First-principles data

Within HSE06, PdNi3GeSi in P3m1 (remark: doubtful: it includes the strain energy of another functional's geometry) is found to have a formation energy of -0.45 eV atom⁻¹.
Within rev-vdW-DF2, the (101) surface of Sr2Cu6As5 in I4/mmm (8.2 Å film) (remark: doubtful: the cells may differ in a second way, such as a distortion that only some of them made, so their differences needn't come from the stated change) is found to have an electron work function of 4.60 eV.